Calculated properties

crystal  space group  system  functional  remark  result
V2CS  R-3m  neutral V vacancy, 28-atom cell  LDA  -  density of states within about 0.4 eV of the Fermi level 0.631 states/eV per atom
rubidium niobium chloride Rb2NbCl6  Fm-3m, no. 225  -  r2SCAN  -  density of states within about 0.4 eV of the Fermi level 0.809 states/eV per atom
Y3Sc2SiTe5  C2/m  -  BEEF-vdW  -  density of states within about 0.4 eV of the Fermi level 0.322 states/eV per atom
V4Ni2Pd  Cmmm  -  PBEsol  -  density of states within about 0.4 eV of the Fermi level 1.103 states/eV per atom; highest zone-centre vibration of the computed cell 407.4 cm⁻¹; energy of mixing from V4Ni3 and V4Pd3 in the P6/mmm structure 5.181 meV/atom
Mg-Au-Ag compound Mg4Au2Ag3  P-3m1, no. 164  -  rMS-RPBEl  -  density of states within about 0.4 eV of the Fermi level 0.266 states/eV per atom
titanium ruthenium silicide TiRuSi  P-62m, no. 189  -  SG4  doubtful: the average over energy may be far from the value at the Fermi level itself, and can even change the other way  density of states within about 0.4 eV of the Fermi level 0.713 states/eV per atom
Ta3NbIr8  P1  -  PBEsol  -  density of states within about 0.4 eV of the Fermi level 0.648 states/eV per atom; energy of mixing from TaIr2 and NbIr2 in the C2/m structure 0.185 meV/atom
Ti3Te2  I4/mmm  -  r2SCAN+rVV10  -  density of states within about 0.4 eV of the Fermi level 0.774 states/eV per atom